Simulation summary

formula  theory  remark  proposed-path barrier height with the reactants adsorbed far apart as the zero of energy [eV]
ligand-elimination step MoH* + H* → Mo* + H2* on Mo(321)  optB88-vdW//rev-vdW-DF2  the same calculation in rev-vdW-DF2 missed its lab check; probably too high; no saddle, and the path may rise further  1.05